* niobium(V) oxide (Nb2O5) (C2, #5): PBEsol magnetization M 0.0 μ_B/atom
* NaCl-type thorium mononitride: r2SCAN magnetization M 0.0 μ_B/atom